First-principles data

N on O's site in amorphous Ga-Zn oxide (Ga:Zn = 5:1) was studied in DFT (r2SCAN) (remark: a learned potential made the glass; not checked against measurements, and a related check on crystals missed; the sites that gave a value needn't be typical), where its intersite standard deviation of the energy change on filling the oxygen vacancy (per ½N2 consumed, vacant site charge +2, filled site charge -1, εF at the CBM) equals 0.68 eV.
the chlorine-on-oxygen substitutional defect in amorphous indium-gallium-zinc oxide (In:Ga:Zn molar ratio of 5:1:3) was studied in HISS (remark: a learned potential made the glass; not checked against measurements; the sites that gave a value needn't be typical), where its intersite standard deviation of the energy change on filling the oxygen vacancy (per ½Cl2 consumed, vacant site charge 0, filled site charge +1, εF at the CBM) equals 0.73 eV and its intersite standard deviation of the energy change on filling the oxygen vacancy (per ½Cl2 consumed, vacant site charge +2, filled site charge +1, εF at the CBM) equals 1.20 eV.